near-interface O vacancy with added NH, for a-SiO2 on a-InGaZnO4, z = 3.3 Å into amorphous InGaZnO4, with z = 0 at interface 1 / HSE (remark: one site in one model; a metastable level; the glass itself may hold the carrier; the passivant doesn't stay bonded at the defect; includes a wider rearrangement of the stack; an unsure charge correction; its depth differs with its charge; this method missed its lab check) / transition level above valence band of amorphous InGaZnO4 (+4/+3): 1.90 eV